First-principles data

With DFT-r2SCAN, we obtain for ScSe2 (C2/m) a volume per atom of 24 Å3/atom.
With r2SCAN+rVV10, we obtain for La4Mg2P3S2 (P-3m1) a volume per atom of 24 Å3/atom.
Calculations on GeRuO4 (Cmmm) (temperature: 300) with Boltzmann equation in r2SCAN (remark: without scattering by spins) yield an orientationally averaged κ_lat at 300 K from r2SCAN of 47.0 W m-1 K-1, a κ_lat along the lowest-conductivity axis (T = 300 K, BTE, r²SCAN) of 38.07 W m-1 K-1 and a lattice thermal conductivity anisotropy ratio κ_max/κ_min at 300 K (BTE, r2SCAN) of 1.67.
Calculations on WRu3 (P6_3/mmc) with DFT-r2SCAN yield a ΔE_f of -0.1 eV per atom.
With DFT-r2SCAN, we obtain for a wurtzite MnN(10-10) slab a surface formation energy of 1.1 J/m².
With HSEsol, we obtain for HgCdSeS (R3m) a calculated smallest valence-to-conduction band separation at the same k-point of 0.60 eV, a calculated band gap with SOC of 0.49 eV, a crystal density of 6.66 g cm⁻³ and a formation energy with respect to competing phases of 23 meV atom⁻¹.
With DFT-HSE06, we obtain for Zr8Ta3SbO26 (P1) a calculated bandgap of 4.9 eV.
Calculations on Ho5RhAu9 (I4mm) with DFT-r2SCAN yield a volume per atom of 20 Å3/atom.
Calculations on η-AuSn4 (Ccce) with Eliashberg theory (on r2SCAN's linear response, with PBEsol's spin-orbit correction) yield an intrinsic coherence length ξ_0 (r²SCAN, SOC-corrected where applicable) of 194 nm, a λ⟨ω²⟩ of 66 meV² and a logarithmic average phonon frequency ω_log in r2SCAN, including any spin-orbit correction of 7.1 meV.
With Boltzmann equation in r2SCAN, we obtain for AlSi2ON3 (P21/m) (temperature: 300, grain: 20) a lattice thermal conductivity (κ_xx + κ_yy + κ_zz)/3 at 300 K (r2SCAN, BTE) of 118.83 W m-1 K-1, a κ_lat along the lowest-conductivity axis (T = 300 K, BTE, r²SCAN) of 75.81 W m-1 K-1, a lattice thermal conductivity anisotropy ratio κ_max/κ_min at 300 K (BTE, r2SCAN) of 2.58, a mean relative phonon linewidth at 300 K (BTE, r2SCAN) of 0.25 %, a coherence fraction κ_C/(κ_P + κ_C) at 300 K from r2SCAN BTE calculations of 0.17 % and an average lattice thermal conductivity at 300 K for a grain size of 20 nm (r2SCAN) of 20.1 W m-1 K-1.
With Boltzmann equation in PET-MAD, on a structure that the potential relaxed and DFT didn't, we obtain for CaMgTe2 (R-3m) (temperature: 300) an average lattice thermal conductivity at 300 K from the Boltzmann transport equation with a machine-learned potential of 3.44 W m-1 K-1, a BTE-calculated κ_latt in the direction of easiest heat flow at 300 K (ML interatomic potential) of 3.98 W m-1 K-1, a min. principal κ_L (300 K, BTE, MLIP) of 3.17 W m-1 K-1, a ratio of largest to smallest principal lattice thermal conductivity at 300 K from the phonon Boltzmann equation with a machine-learnt potential of 1.25, an average isotopically pure lattice thermal conductivity at 300 K (BTE, machine-learning potential) of 3.49 W m-1 K-1 and a mean relative phonon linewidth at 300 K (BTE, machine-learning potential) of 4.36 %.
Calculations on Pb4CuSe4Cl (P3m1) (wavelength: 248) with DFT-HSE06 yield a HSE06 refractive index at 248 nm of 1.49 and a HSE06 birefringence at 248 nm of 0.080.
Calculations on ZrTaB4 (P6/mmm) (NSP calculation) with DFT-r2SCAN yield a ΔE_f of -0.9 eV per atom.
Calculations on Zn4In2As3I5 (Cmm2) with DFT-HSE06 yield a calculated smallest valence-to-conduction band separation at the same k-point of 1.84 eV.
With r2SCAN+rVV10, we obtain for a Ba3Bi2O(130) slab (Cmcm) a surface formation energy of 0.5 J/m².
Calculations on ZnBe2S3 (I-4m2) (temperature: 300) with DFT-r2SCAN yield a r2SCAN Boltzmann-transport lattice thermal conductivity κ_l along the best-conducting direction at 300 K of 34.85 W m-1 K-1, a directionally averaged lattice thermal conductivity κ_l at 300 K for a monoisotopic composition (Peierls–Boltzmann equation, r2SCAN) of 30.72 W m-1 K-1, a r2SCAN BTE 4ph share of heat-carrying phonon scattering at T = 300 K of 5.7 %, a Λ at κ_cum/κ_L = 0.5 (r2SCAN phonon BTE, 300 K) of 206.8 nm, a κ_lat along the a axis at 300 K from the phonon Boltzmann equation in r2SCAN of 34.85 W m-1 K-1 and a b-axis κ_l at T = 300 K obtained by solving the BTE with the r²SCAN functional of 34.85 W m-1 K-1.
Calculations on ThMo6S8 (R-3) (gap: G0W0, wavelength: 589, thickness: 100) with G0W0@r2SCAN yield a calculated G0W0 band gap used for the scissor correction of the spectrum of 1.12 eV.
With DFT-r2SCAN, we obtain for a Ga2Al3O8(100) slab (C2/m) a work function of 6.9 eV.
With r2SCAN+rVV10, we obtain for a La4O(211) slab (Pm-3m) a surface formation energy of 0.9 J/m².
With r2SCAN+rVV10, we obtain for Nb2O3F3 (I2_13) a net transport spin polarization along the majority-spin direction of 100 %, a root-mean-square band velocity at E_F of 3.96 10⁵ m/s, a ħω_p (minimum over directions) of 2.25 eV, a resistivity–MFP product of 39.8 10⁻¹⁶ Ω m², a (ρλ)_min (best transport axis) of 39.8 10⁻¹⁶ Ω m² and a ρ × λ (worst-case axis) of 39.8 10⁻¹⁶ Ω m².
With DFT-HSE06, we obtain for PtBe5 (F-43m) a calculated bandgap of 0.3 eV.
With Boltzmann equation in r2SCAN, we obtain for Ba4In6O13 (Iba2) a coherence fraction κ_C/(κ_P + κ_C) at 300 K from r2SCAN BTE calculations of 38.51 % and a mean fractional phonon linewidth ⟨Γ/ω⟩ at T = 300 K from r²SCAN of 4.2 %.
With DFT-r2SCAN, we obtain for GdYCu2O4 (R-3m) a modulus of elasticity in shear of 34 GPa and a Young's modulus (Y) of 94 GPa.
With Boltzmann equation in PET-MAD, on a structure that the potential relaxed and DFT didn't, we obtain for KBeCl2F (Pnma) (temperature: 300) a mean relative phonon linewidth at 300 K (BTE, machine-learning potential) of 9.51 %.
Calculations on Tc3N (P6_3/mmc) with DFT-r2SCAN yield a compression modulus of 352 GPa.
Calculations on HgTiO3 (R3c) with DFT-r2SCAN yield a modulus of elasticity in shear of 62 GPa and a Young's modulus (Y) of 164 GPa.
Calculations on CuTeCl5 (C2) (temperature: 300, bands: hse06, carriers: electrons, doping: 19) with AMSET without the carriers' screening of phonons (r2SCAN's bands fitted to HSE06's, with spin-orbit coupling) yield an electron mobility at 300 K (AMSET) of 14 cm² V⁻¹ s⁻¹, an electron mobility μ_e at 300 K along the second-highest-mobility axis (AMSET) of 2 cm² V⁻¹ s⁻¹, a relative contribution of polar optical phonons to electron scattering in the pure crystal at 300 K of 87 %, an intrinsic electron–polar-phonon scattering rate at 300 K of 198.3 per ps, a μ_n from AMSET at 300 K and 10¹⁹ electrons/cm³ of 11 cm² V⁻¹ s⁻¹ and an electrical conductivity σ calculated with AMSET for 10¹⁹ cm⁻³ electron doping at 300 K of 17 S/cm.
Calculations on the (11-22) surface of Cs2TiSnW2O8(AsO4)2 (P3) with DFT-r2SCAN yield a surface formation energy of 0.5 J/m².
Calculations on LiNi3 (Imm2) with DFT-r2SCAN yield a crystal density of 7.21 g cm⁻³, a formation energy with respect to competing phases of 13 meV atom⁻¹, a cohesion energy of 3.87 eV per atom and an electronic density of states at the Fermi level N(E_F) of 0.65 per eV per atom.
With LAK, we obtain for K3LiMgP14 (P1) a calculated bandgap of 2.6 eV.
With DFT-r2SCAN, we obtain for Li2BeNb4O8 (R-3m) a volume per atom of 10 Å3/atom.
With DFT-r2SCAN, we obtain for a Ta4Co4AlGe3(221) slab (P-43m) (NSP calculation) a surface formation energy of 2.6 J/m².